First-principles data

tetragonal KIr2B2 (potassium iridium boride) (space group I4/mmm, No. 139) was studied in DFT-r2SCAN, where its intrinsic resistivity at 300 K equals 26.6 micro-ohm cm.